Calculated properties

r2SCAN meta-GGA gives TiRuO4 (space group P-421m, no. 113) a cell length a of 4.611 angstrom and a c-axis length of 5.912 angstrom. r2SCAN meta-GGA gives the (110) surface of NbFeSb (space group F-43m) (8.4 Å film) (remark: doubtful: it includes the strain energy of another functional's geometry) a surface energy γ of 2.10 J m-2.